DFT results

Within r2SCAN + Boltzmann transport with electron-phonon scattering, LaCu2 [P6/mmm] (remark: this method missed its lab check on Hall coefficients for a constant mean free path) is found to have an ordinary RH at 295 K (H ∥ a, low-field limit, negative if electron-like) of -0.464 ×10⁻¹⁰ m³/C, an ordinary part of the weak-field Hall coefficient at 295 K for H//c (RH < 0 if electron-like) of -1.00 ×10⁻¹⁰ m³/C, an ordinary RH at 295 K (low-field limit, directional average, negative if electron-like) of -0.644 ×10⁻¹⁰ m³/C and a phonon-limited Hall mobility at 295 K from direction-averaged transport coefficients of 3.4 cm² V⁻¹ s⁻¹.

NbGe2 [P6222] (r2SCAN structure) was studied in r2SCAN with spin–orbit coupling + Boltzmann transport with a constant relaxation time (remark: the same calculation in r2SCAN missed its lab check on Hall coefficients for a constant mean free path), where its ordinary RH at 295 K (H ∥ a, low-field limit, negative if electron-like) equals 1.69 ×10⁻¹⁰ m³/C, its ordinary part of the weak-field Hall coefficient at 295 K for H//c (RH < 0 if electron-like) equals 0.598 ×10⁻¹⁰ m³/C and its ordinary RH at 295 K (low-field limit, directional average, negative if electron-like) equals 1.32 ×10⁻¹⁰ m³/C.

NiHg4 [Im-3m] (r2SCAN structure) was studied in HSE06 + Boltzmann transport with a constant relaxation time (remark: the same calculation in r2SCAN missed its lab check on Hall coefficients for a constant mean free path), where its ordinary RH at 295 K (low-field limit, negative if electron-like) equals -0.032 ×10⁻¹⁰ m³/C.

LuPdSn [P-62m] (r2SCAN structure) was studied in LAK + Boltzmann transport with a constant relaxation time (remark: the same calculation in r2SCAN missed its lab check on Hall coefficients for a constant mean free path; so anisotropic that a polycrystal's value can lie far from the mean), where its ordinary RH at 295 K (H ∥ a, low-field limit, negative if electron-like) equals 1.81 ×10⁻¹⁰ m³/C, its ordinary part of the weak-field Hall coefficient at 295 K for H//c (RH < 0 if electron-like) equals 31.7 ×10⁻¹⁰ m³/C and its ordinary RH at 295 K (low-field limit, directional average, negative if electron-like) equals 11.8 ×10⁻¹⁰ m³/C.

Within r2SCAN + Boltzmann transport with electron-phonon scattering, PdNiGe [P4/nmm, #129] (remark: this method missed its lab check on Hall coefficients for a constant mean free path) is found to have an ordinary RH at 295 K (H ∥ a, low-field limit, negative if electron-like) of -4.97 ×10⁻¹⁰ m³/C, an ordinary part of the weak-field Hall coefficient at 295 K for H//c (RH < 0 if electron-like) of -5.58 ×10⁻¹⁰ m³/C, an ordinary RH at 295 K (low-field limit, directional average, negative if electron-like) of -5.17 ×10⁻¹⁰ m³/C and a phonon-limited Hall mobility at 295 K from direction-averaged transport coefficients of 45 cm² V⁻¹ s⁻¹.

Within r2SCAN + Boltzmann transport with a constant mean free path, B2 AuSc (r2SCAN structure) (remark: this method missed its lab check; the lattice has imaginary phonons at 295 K in one or more functionals) is found to have an ordinary RH at 295 K (low-field limit, negative if electron-like) of 0.582 ×10⁻¹⁰ m³/C.

Within PBEsol + Boltzmann transport with a constant mean free path, ZnPtSc [Cmcm, #63] (r2SCAN structure, axes a < c < b) (remark: the same calculation in r2SCAN missed its lab check; a component's sign depends on the scattering that is assumed) is found to have an ordinary RH at 295 K (H ∥ a, low-field limit, negative if electron-like) of -0.664 ×10⁻¹⁰ m³/C, a normal Hall coefficient at 295 K (low field along b, negative for n-type conduction) of 0.777 ×10⁻¹⁰ m³/C, an ordinary part of the weak-field Hall coefficient at 295 K for H//c (RH < 0 if electron-like) of -0.581 ×10⁻¹⁰ m³/C and an ordinary RH at 295 K (low-field limit, directional average, negative if electron-like) of -0.156 ×10⁻¹⁰ m³/C.

Bi3Ba [Pm-3m, #221] (r2SCAN structure) was studied in r2SCAN with spin–orbit coupling + Boltzmann transport with a constant mean free path (remark: the same calculation in r2SCAN missed its lab check; without dispersion, so weakly bound layers or chains may lie too far apart; the lattice has imaginary phonons at 295 K in one or more functionals), where its ordinary RH at 295 K (low-field limit, negative if electron-like) equals 4.59 ×10⁻¹⁰ m³/C.

Within r2SCAN with spin–orbit coupling + Boltzmann transport with a constant mean free path, Ir2LaGe2 [P4/nmm, #129] (r2SCAN structure) (remark: the same calculation in r2SCAN missed its lab check; a component's sign depends on the scattering that is assumed; so anisotropic that a polycrystal's value can lie far from the mean) is found to have an ordinary RH at 295 K (H ∥ a, low-field limit, negative if electron-like) of 2.77 ×10⁻¹⁰ m³/C, an ordinary part of the weak-field Hall coefficient at 295 K for H//c (RH < 0 if electron-like) of 0.457 ×10⁻¹⁰ m³/C and an ordinary RH at 295 K (low-field limit, directional average, negative if electron-like) of 2.00 ×10⁻¹⁰ m³/C.

Li2CuAs [P63/mmc] (r2SCAN structure) was studied in PBEsol + Boltzmann transport with a constant mean free path (remark: the same calculation in r2SCAN missed its lab check; so anisotropic that a polycrystal's value can lie far from the mean), where its ordinary RH at 295 K (H ∥ a, low-field limit, negative if electron-like) equals -23.9 ×10⁻¹⁰ m³/C, its ordinary part of the weak-field Hall coefficient at 295 K for H//c (RH < 0 if electron-like) equals 33.3 ×10⁻¹⁰ m³/C and its ordinary RH at 295 K (low-field limit, directional average, negative if electron-like) equals -4.83 ×10⁻¹⁰ m³/C.

Within r2SCAN with spin–orbit coupling + Boltzmann transport with a constant relaxation time, Ir6Sn5B2 [P-62m] (r2SCAN structure) (remark: the same calculation in r2SCAN missed its lab check on Hall coefficients for a constant mean free path) is found to have an ordinary RH at 295 K (H ∥ a, low-field limit, negative if electron-like) of 10.5 ×10⁻¹⁰ m³/C, an ordinary part of the weak-field Hall coefficient at 295 K for H//c (RH < 0 if electron-like) of -0.062 ×10⁻¹⁰ m³/C and an ordinary RH at 295 K (low-field limit, directional average, negative if electron-like) of 7.01 ×10⁻¹⁰ m³/C.

Within LAK + Boltzmann transport with a constant mean free path, Sr2Pd [Pnma] (r2SCAN structure, axes b < a < c) (remark: the same calculation in r2SCAN missed its lab check) is found to have an ordinary RH at 295 K (H ∥ a, low-field limit, negative if electron-like) of -2.43 ×10⁻¹⁰ m³/C, a normal Hall coefficient at 295 K (low field along b, negative for n-type conduction) of -4.94 ×10⁻¹⁰ m³/C, an ordinary part of the weak-field Hall coefficient at 295 K for H//c (RH < 0 if electron-like) of -18.1 ×10⁻¹⁰ m³/C and an ordinary RH at 295 K (low-field limit, directional average, negative if electron-like) of -8.49 ×10⁻¹⁰ m³/C.

Within HSE06 + Boltzmann transport with a constant relaxation time, HgHf2 [I4/mmm, #139] (r2SCAN structure) (remark: the same calculation in r2SCAN missed its lab check on Hall coefficients for a constant mean free path; the lattice has imaginary phonons at 295 K in one or more functionals; the mean Hall coefficient's sign depends on the scattering that is assumed) is found to have an ordinary RH at 295 K (H ∥ a, low-field limit, negative if electron-like) of -2.07 ×10⁻¹⁰ m³/C, an ordinary part of the weak-field Hall coefficient at 295 K for H//c (RH < 0 if electron-like) of 0.733 ×10⁻¹⁰ m³/C and an ordinary RH at 295 K (low-field limit, directional average, negative if electron-like) of -1.13 ×10⁻¹⁰ m³/C.

Y3Au2 [P4/mbm] (r2SCAN structure) was studied in r2SCAN + Boltzmann transport with a constant relaxation time (remark: this method missed its lab check on Hall coefficients for a constant mean free path), where its ordinary RH at 295 K (H ∥ a, low-field limit, negative if electron-like) equals -5.70 ×10⁻¹⁰ m³/C, its ordinary part of the weak-field Hall coefficient at 295 K for H//c (RH < 0 if electron-like) equals 13.6 ×10⁻¹⁰ m³/C and its ordinary RH at 295 K (low-field limit, directional average, negative if electron-like) equals 0.719 ×10⁻¹⁰ m³/C.

Within LAK + Boltzmann transport with a constant relaxation time, Ru3LaSi2 [P6/mmm, #191] (r2SCAN structure) (remark: the same calculation in r2SCAN missed its lab check on Hall coefficients for a constant mean free path; the mean Hall coefficient's sign depends on the scattering that is assumed; so anisotropic that a polycrystal's value can lie far from the mean) is found to have an ordinary RH at 295 K (H ∥ a, low-field limit, negative if electron-like) of 7.12 ×10⁻¹⁰ m³/C, an ordinary part of the weak-field Hall coefficient at 295 K for H//c (RH < 0 if electron-like) of -22.5 ×10⁻¹⁰ m³/C and an ordinary RH at 295 K (low-field limit, directional average, negative if electron-like) of -2.74 ×10⁻¹⁰ m³/C.

LiRh2Ge [Fm-3m] (r2SCAN structure) was studied in HSE06 + Boltzmann transport with a constant relaxation time (remark: the same calculation in r2SCAN missed its lab check on Hall coefficients for a constant mean free path), where its ordinary RH at 295 K (low-field limit, negative if electron-like) equals 2.44 ×10⁻¹⁰ m³/C.

Within PBEsol + Boltzmann transport with a constant mean free path, TlTi2C MAX phase (r2SCAN structure) (remark: the same calculation in r2SCAN missed its lab check; so anisotropic that a polycrystal's value can lie far from the mean) is found to have an ordinary RH at 295 K (H ∥ a, low-field limit, negative if electron-like) of 2.92 ×10⁻¹⁰ m³/C, an ordinary part of the weak-field Hall coefficient at 295 K for H//c (RH < 0 if electron-like) of 4.78 ×10⁻¹⁰ m³/C and an ordinary RH at 295 K (low-field limit, directional average, negative if electron-like) of 3.54 ×10⁻¹⁰ m³/C.

Within r2SCAN + Boltzmann transport with a constant relaxation time, Lu3BC3 [Cmcm, #63] (r2SCAN structure, axes a < b < c) (remark: this method missed its lab check on Hall coefficients for a constant mean free path) is found to have an ordinary RH at 295 K (H ∥ a, low-field limit, negative if electron-like) of -17.0 ×10⁻¹⁰ m³/C, a normal Hall coefficient at 295 K (low field along b, negative for n-type conduction) of -13.6 ×10⁻¹⁰ m³/C, an ordinary part of the weak-field Hall coefficient at 295 K for H//c (RH < 0 if electron-like) of 28.8 ×10⁻¹⁰ m³/C and an ordinary RH at 295 K (low-field limit, directional average, negative if electron-like) of -0.631 ×10⁻¹⁰ m³/C.

Ga3Nb5 [I4/mcm, #140] (r2SCAN structure) was studied in r2SCAN with spin–orbit coupling + Boltzmann transport with a constant mean free path (remark: the same calculation in r2SCAN missed its lab check; a component's sign depends on the scattering that is assumed; may not be converged; so anisotropic that a polycrystal's value can lie far from the mean), where its ordinary RH at 295 K (H ∥ a, low-field limit, negative if electron-like) equals 1.52 ×10⁻¹⁰ m³/C, its ordinary part of the weak-field Hall coefficient at 295 K for H//c (RH < 0 if electron-like) equals -0.650 ×10⁻¹⁰ m³/C and its ordinary RH at 295 K (low-field limit, directional average, negative if electron-like) equals 0.796 ×10⁻¹⁰ m³/C.

Within LAK + Boltzmann transport with a constant mean free path, In2Ca4N [I4_1/amd, #141] (r2SCAN structure) (remark: the same calculation in r2SCAN missed its lab check; so anisotropic that a polycrystal's value can lie far from the mean) is found to have an ordinary RH at 295 K (H ∥ a, low-field limit, negative if electron-like) of 16.7 ×10⁻¹⁰ m³/C, an ordinary part of the weak-field Hall coefficient at 295 K for H//c (RH < 0 if electron-like) of 5.84 ×10⁻¹⁰ m³/C and an ordinary RH at 295 K (low-field limit, directional average, negative if electron-like) of 13.1 ×10⁻¹⁰ m³/C.

Within PBEsol + Boltzmann transport with a constant relaxation time, PdIrB [Fdd2, #43] (r2SCAN structure, axes c < a < b) (remark: the same calculation in r2SCAN missed its lab check on Hall coefficients for a constant mean free path) is found to have an ordinary RH at 295 K (H ∥ a, low-field limit, negative if electron-like) of -3.94 ×10⁻¹⁰ m³/C, a normal Hall coefficient at 295 K (low field along b, negative for n-type conduction) of -0.275 ×10⁻¹⁰ m³/C, an ordinary part of the weak-field Hall coefficient at 295 K for H//c (RH < 0 if electron-like) of 2.37 ×10⁻¹⁰ m³/C and an ordinary RH at 295 K (low-field limit, directional average, negative if electron-like) of -0.614 ×10⁻¹⁰ m³/C.

Within LAK + Boltzmann transport with a constant mean free path, AlY3C3 [Pmma, #51] (r2SCAN structure, axes b < a < c) (remark: the same calculation in r2SCAN missed its lab check; without dispersion, so weakly bound layers or chains may lie too far apart; the mean Hall coefficient's sign depends on the scattering that is assumed; so anisotropic that a polycrystal's value can lie far from the mean) is found to have an ordinary RH at 295 K (H ∥ a, low-field limit, negative if electron-like) of 4.15 ×10⁻¹⁰ m³/C, a normal Hall coefficient at 295 K (low field along b, negative for n-type conduction) of -0.331 ×10⁻¹⁰ m³/C, an ordinary part of the weak-field Hall coefficient at 295 K for H//c (RH < 0 if electron-like) of -0.453 ×10⁻¹⁰ m³/C and an ordinary RH at 295 K (low-field limit, directional average, negative if electron-like) of 1.12 ×10⁻¹⁰ m³/C.

Within r2SCAN with spin–orbit coupling + Boltzmann transport with a constant mean free path, Hg2Ca3 [P4/mbm, #127] (r2SCAN structure) (remark: the same calculation in r2SCAN missed its lab check) is found to have an ordinary RH at 295 K (H ∥ a, low-field limit, negative if electron-like) of -1.45 ×10⁻¹⁰ m³/C, an ordinary part of the weak-field Hall coefficient at 295 K for H//c (RH < 0 if electron-like) of 7.88 ×10⁻¹⁰ m³/C and an ordinary RH at 295 K (low-field limit, directional average, negative if electron-like) of 1.66 ×10⁻¹⁰ m³/C.

B20 ReSi (r2SCAN structure) was studied in LAK + Boltzmann transport with a constant mean free path (remark: the same calculation in r2SCAN missed its lab check; the mean Hall coefficient's sign depends on the scattering that is assumed), where its ordinary RH at 295 K (low-field limit, negative if electron-like) equals 0.292 ×10⁻¹⁰ m³/C.